Simulation summary

Formula  Symmetry  Case  Theory  Volume per atom [Å³/atom]
TiPbN2  R-3m, no. 166  -  LDA  12.3
YScN2  P4/mmm  -1% uniaxial strain along [110]  vdW-DF2  13.9